{"compound": "Nb on InGaAs2(001)", "method": "r2SCAN", "interface energy E_int [J/m²]": 0.122}